First-principles data

PET-OMAD-S (machine-learned potential) run on Sn₃Ge₃Se₅Te (space group #99) finished: enthalpy of formation = -0.3 eV/atom
HSE06 hybrid DFT run on Hf4NiSb (space group P4/mcc) finished: enthalpy of formation = -0.4 eV/atom
HSE06 hybrid DFT run on Sc₃P₂Bi (space group #194) (remark: doubtful: it includes the strain energy of another functional's geometry) finished: enthalpy of formation = -1.4 eV/atom
DFT (PBEsol) run on Fe8GaN4 (space group I4/m) finished: enthalpy of formation = -0.2 eV/atom
r2SCAN+D3(BJ) run on Hf2S3 (space group C2/m) finished: enthalpy of formation = -1.9 eV/atom
MACE-MPA-0 (machine-learned potential) run on Mg2NaAlTe4 (space group I-42m) finished: enthalpy of formation = -0.8 eV/atom
DFT (PBEsol) run on Zn₃AuPt₄ (space group #139) finished: enthalpy of formation = -0.4 eV/atom
DFT (PBEsol) run on BaSb (space group #194) finished: enthalpy of formation = -1.0 eV/atom